Simulation summary

LDA run on AlAsSe3 in C2/m, neutral Ar_i, 30-atom cell, chemical potentials of the pure elements (remark: doubtful: it includes the strain energy of another functional's geometry) finished: defect formation energy = 0.37 eV